Calculated properties

LuMoO4(010) (C2/c), outermost layer 2 O, subsurface Lu, from the bulk band edges | r2SCAN+U | ionization energy 6.10 eV
CoF4Rb2(100) (I4/mmm), outermost layer CoF4Rb2, subsurface CoF4Rb2, from the bulk band edges | r2SCAN+U | ionization energy 4.90 eV
Hg2(H4TeO6)(H6TeO6)·2H2O(10-1) (P-1), outermost layer half a layer of H, subsurface H, HO, O, HO2 (out of HO3), Hg and Te, from the bulk band edges | HSE | ionization energy 7.06 eV
As4Ca5P4(110) (C2/m), outermost layer P, subsurface As, from the bulk band edges | HSE | ionization energy 5.05 eV
stannite-type Cu2GeHgS4(110), outermost layer half a layer of Cu, subsurface S, from the bulk band edges | HSE | ionization energy 6.06 eV
CoF6MgSr(10-11) (P-31c), outermost layer F, subsurface F and Mg, from the bulk band edges | r2SCAN+U | ionization energy 6.47 eV
Ba3BiN(10-11) (P63/mmc), outermost layer half a layer of N, subsurface 2 Ba, from the bulk band edges | HSE | ionization energy 2.52 eV
Bi2O2Sr5(101) (P4/mmm), outermost layer half a layer of Bi, subsurface Sr, from the bulk band edges | r2SCAN+rVV10 | ionization energy 3.57 eV
InO6OsSr2(001) (P21/c), outermost layer 2 O, subsurface InOs, from the bulk band edges | HSE | ionization energy 5.47 eV
La3Y13O24 (C2), (001) surface, ending in La3YO6 over YO2, from the bulk band edges | r²SCAN | ionization energy 4.22 eV
CoF6MgZn(10-10) (P-31c), outermost layer ZnCoF4, subsurface Mg2F4, from the bulk band edges | r2SCAN+U | ionization energy 6.53 eV
Ag2HgGeTeS3 (Cm), (110) surface, ending in half a plane of Hg over S, from the bulk band edges | r2SCAN+rVV10 | ionization energy 5.31 eV
BeS4Zn3(310) (P-43m), outermost layer Zn (out of Zn2S2), subsurface S, Zn2S (out of Zn2S2), S, Be (out of ZnBe) and S, from the bulk band edges | HSE | ionization energy 6.10 eV
DyIS(001) (Pmmn), outermost layer I, subsurface Dy, from the bulk band edges | HSE (remark: 4f levels left out) | ionization energy 7.14 eV
AlMgO4Sc(11-20) (R3m), outermost layer AlMgO4Sc, subsurface AlMgO4Sc, from the bulk band edges | r²SCAN | ionization energy 5.92 eV
O2SeSm2(01-11) (P-3m1), outermost layer O, subsurface Sm, from the bulk band edges | r²SCAN (remark: 4f levels left out) | ionization energy 5.10 eV